Simulation summary

Formula; Space group; Case; Method; Remark; Result
Mo₂C; P-31m, #162; dilute Co solute; r²SCAN; it replaces Mo; "solution energy at the solubility limit 1.09 eV; solute-induced volume change -3.3 Å³ per solute atom; magnetic moment of the solute atom 1.5 μ_B"
CaF2; Fm-3m; Na on Ca's site next to O on F's site; HSE06; "the host may rearrange around Na_Ca–O_F(+1); the host may rearrange around O_F(+1)"; binding energy for (Na_{Ca}–O_{F})¹⁺ formed from Na_{Ca}⁰ + O_{F}¹⁺ (isolated defects minus complex) 1.50 eV
CdZn2O3; Cc; (010) surface, ending in CdZnO over O; r²SCAN; -; surface energy 1.05 J m-2
IrPdB; Fdd2, #43; dilute O-on-B substitution; r²SCAN; -; "solution energy at the solubility limit 5.67 eV; solute-induced volume change 2.7 Å³ per solute atom"
Ba₂HfO₄; I4/mmm, #139; Ba monovacancy; r2SCAN with HSE06 band edges; -; "zero-phonon transition energy for electron capture by the q = -1 defect 3.79 eV; reorganisation energy λ for electron capture by a centre of charge -1 1.22 eV; mean energy of the phonons coupled to electron capture by a center of charge -1 44 meV; lower bound on the Huang–Rhys factor S for electron capture in charge state -1 27.7; classical electron capture barrier for charge state -1 1.35 eV; emission peak energy for radiative electron capture in charge state -1 2.57 eV"
HoTaO₄; C2/c, #15; Cl-on-O substitution, site 8f at 0.16 0.29 0.66; HSE06; "further charges may be stable; 4f levels left out"; "transition level (1+/1−) above Ev 4.49 eV; transition level (1+/1−) below Ec 1.23 eV"
TlVO(SO₄)₂; P2₁2₁2₁, #19; Tl self-interstitial; r2SCAN with HSE06 band edges; further charges may be stable; "ZPL energy for hole capture by the 0 charge state 1.88 eV; Franck-Condon shift dFC for capture of a hole by a center of charge 0 0.60 eV; mean phonon energy ħω for hole capture at q = 0 91 meV; classical barrier height Eb for nonradiative h⁺ capture at q = 0 0.69 eV; emission peak energy for radiative hole capture in charge state 0 1.29 eV; PL band width W(300 K) for hole capture by the 0 state 0.56 eV"
Ba₃LaInO₆(10-11) surface; R-3c, #167; top layer half a plane of BaLa, then O, from the bulk band edges; r²SCAN; -; ionisation energy 3.19 eV